gaseous ZnMeEt, name: ethyl(methyl)zinc by ωB97M-V//ωB97X-D3(BJ) => vertical ionization energy 9.02 eV
gaseous SiCl(OH)2, name: chlorodihydroxosilicon by PBE0-D3(BJ)//ωB97X-D3(BJ) (remark: not checked against measurements) => vertical ionization energy 8.67 eV, adiabatic IE 7.24 eV, vertical first electron affinity 0.96 eV, adiabatic electron affinity EA_ad 1.89 eV, VDE of the anion 3.10 eV
gaseous V(NEtMe)2, name: bis(ethylmethylamido)vanadium by B2GP-PLYP-D3(BJ)//ωB97X-D3(BJ) (remark: not checked against measurements; spin-contaminated) => vertical ionization energy 6.36 eV
gaseous Mg(iPr)Cl, name: chloro(isopropyl)magnesium by PBE0-D3(BJ)//ωB97X-D3(BJ) (remark: not checked against measurements) => vertical ionization energy 8.59 eV, adiabatic IE 7.87 eV, adiabatic electron affinity EA_ad 0.70 eV, VDE of the anion 1.24 eV
gaseous SiHFClI, name: chlorofluoroiodosilane by PBE0-D3(BJ)//ωB97X-D3(BJ) => vertical ionization energy 10.15 eV, adiabatic IE 9.81 eV
gaseous Sn(SiH3)3, name: tris(silyl)tin by PBE0-D3(BJ)//ωB97X-D3(BJ) (remark: not checked against measurements) => vertical ionization energy 7.42 eV, adiabatic IE 6.79 eV, vertical first electron affinity 1.70 eV, adiabatic electron affinity EA_ad 2.56 eV, VDE of the anion 3.26 eV
gaseous InEtCl, name: chloro(ethyl)indium by B2GP-PLYP-D3(BJ)//ωB97X-D3(BJ) (remark: not checked against measurements) => vertical ionization energy 7.70 eV, adiabatic IE 6.82 eV, vertical first electron affinity 1.60 eV, adiabatic electron affinity EA_ad 2.02 eV, VDE of the anion 2.23 eV
gaseous CHBrI2, name: bromodiiodomethane by PBE0-D3(BJ)//ωB97X-D3(BJ) => vertical ionization energy 9.06 eV
gaseous MoCpMe(CO), name: carbonyl(cyclopentadienyl)(methyl)molybdenum by ωB97M-V//ωB97X-D3(BJ) (remark: not checked against measurements; a ground state's spin is unsure) => vertical ionization energy 7.00 eV, adiabatic IE 6.21 eV, vertical first electron affinity 0.99 eV, adiabatic electron affinity EA_ad 1.18 eV
gaseous ScBr3, name: scandium tribromide by PBE0-D3(BJ)//ωB97X-D3(BJ) (remark: not checked against measurements) => vertical ionization energy 10.26 eV, adiabatic IE 9.95 eV, vertical first electron affinity 1.81 eV, adiabatic electron affinity EA_ad 2.04 eV, VDE of the anion 2.29 eV
gaseous ZrCl(OEt), name: chloro(ethoxo)zirconium by PBE0-D3(BJ)//ωB97X-D3(BJ) (remark: not checked against measurements; a ground state's spin is unsure; not a one-electron transition, so may not be a spectrum's first strong band) => vertical ionization energy 6.73 eV
gaseous MoHF4, name: tetrafluorohydridomolybdenum by PBE0-D3(BJ)//ωB97X-D3(BJ) (remark: not checked against measurements) => vertical ionization energy 10.31 eV, vertical first electron affinity 2.08 eV, adiabatic electron affinity EA_ad 3.07 eV, VDE of the anion 3.73 eV
gaseous GaMe2(OtBu), name: (tert-butoxo)dimethylgallium by B2GP-PLYP-D3(BJ)//ωB97X-D3(BJ) (remark: not checked against measurements) => vertical ionization energy 9.46 eV, adiabatic IE 8.60 eV
gaseous GaMe(SMe), name: (methanethiolato)(methyl)gallium by PBE0-D3(BJ)//ωB97X-D3(BJ) (remark: not checked against measurements) => vertical ionization energy 7.37 eV, adiabatic IE 6.39 eV, vertical first electron affinity 1.04 eV, adiabatic electron affinity EA_ad 1.52 eV, VDE of the anion 1.85 eV
gaseous ZnCl2(C2H4), name: dichloro(ethylene)zinc by PBE0-D3(BJ)//ωB97X-D3(BJ) (remark: not checked against measurements) => vertical ionization energy 10.37 eV, vertical first electron affinity 0.30 eV, adiabatic electron affinity EA_ad 1.39 eV, VDE of the anion 2.49 eV
gaseous MePO3H2, name: methylphosphonic acid by ωB97M-V//ωB97X-D3(BJ) => vertical ionization energy 10.99 eV
gaseous Ir(acac)2, name: bis(acetylacetonato)iridium by PBE0-D3(BJ)//ωB97X-D3(BJ) (remark: not checked against measurements) => vertical ionization energy 6.93 eV, vertical first electron affinity 1.02 eV, adiabatic electron affinity EA_ad 1.05 eV, VDE of the anion 1.15 eV
gaseous GaMe2(NH3), name: amminedimethylgallium by CCSD(T)//ωB97X-D3(BJ) (remark: not checked against measurements) => vertical ionization energy 6.01 eV, adiabatic IE 4.93 eV, vertical first electron affinity 0.30 eV, adiabatic electron affinity (anion is a weakly bound complex of fragments) 0.68 eV, VDE (anion optimizes to a loose complex of fragments) 1.55 eV
gaseous BiF4, name: bismuth tetrafluoride by B2GP-PLYP-D3(BJ)//ωB97X-D3(BJ) (remark: not checked against measurements) => vertical ionization energy 11.49 eV, adiabatic IE 11.18 eV, vertical first electron affinity 4.53 eV, adiabatic electron affinity EA_ad 5.40 eV, VDE of the anion 5.98 eV
gaseous PPhCl2, name: dichloro(phenyl)phosphine by ωB97M-V//ωB97X-D3(BJ) (remark: not checked against measurements) => vertical ionization energy 9.48 eV, adiabatic IE 8.66 eV, vertical first electron affinity 0.00 eV, adiabatic electron affinity EA_ad 1.04 eV, VDE of the anion 3.48 eV
gaseous dmamp, name: 1-dimethylamino-2-methyl-2-propoxyl radical by r²SCAN-D4//ωB97X-D3(BJ) (remark: not checked against measurements) => vertical ionization energy 7.63 eV, adiabatic IE with rearrangement upon ionization 5.03 eV, vertical first electron affinity 1.27 eV, VDE of the anion 1.95 eV
gaseous SOI2, name: diiodooxosulfur by r²SCAN-D4//ωB97X-D3(BJ) (remark: not checked against measurements) => vertical ionization energy 9.40 eV, adiabatic IE with rearrangement upon ionization 9.14 eV, vertical first electron affinity 1.69 eV, adiabatic electron affinity EA_ad 2.99 eV
gaseous B2Br4, name: diboron tetrabromide by B2GP-PLYP-D3(BJ)//ωB97X-D3(BJ) => vertical ionization energy 9.91 eV, adiabatic IE 9.44 eV
gaseous AsMe2(iPr), name: isopropyldimethylarsine by r²SCAN-D4//ωB97X-D3(BJ) (remark: this method's mean absolute error is over its lab check's limit) => vertical ionization energy 8.26 eV